DFT results

At the DFT-HSE06 level, Sc2H2O2SeS (space group Pm) shows a theoretical smallest valence-to-conduction band gap at the same k-point of 2.877 eV. According to DFT-HSE06, CoNiGeSi (space group Pmc21, No. 26) has a theoretical energy band gap of 0.00 eV. According to DFT-r2SCAN, Ba3SrHf4O12 (space group Amm2) (+2.4% biaxial strain in the (001) plane) has a strain-induced change in total energy of 16.05 meV/atom and a half-trace of the in-plane stress tensor (compression negative) of 7.299 GPa. According to DFT-r2SCAN, SrCuSeF (space group P4/nmm, No. 129) (ε_[110] = -1%, uniaxial) (remark: without LO-TO splitting) has a highest optical phonon frequency at Γ of 312 cm^-1.